Computed values

1. one Ir atom filling a single Mo vacancy 1.1 Å beneath the Si-terminated (112) facet of tetragonal-phase MoSi2: rev-vdW-DF2 height of Ir above the clean surface's top atoms -1.34 Å, displacement of Ir from the lattice site 0.20 Å, distance from Ir to the nearest Si 2.47 Å, Bader charge of Ir -1.38 e, largest displacement of a host atom 0.32 Å
2. Ir-substituted Cu(111) (one host atom replaced in the top layer): rev-vdW-DF2 height of Ir above the clean surface's top atoms -0.02 Å, displacement of Ir from the lattice site 0.02 Å, distance from Ir to the nearest Cu 2.55 Å, Bader charge of Ir -0.55 e, largest displacement of a host atom 0.05 Å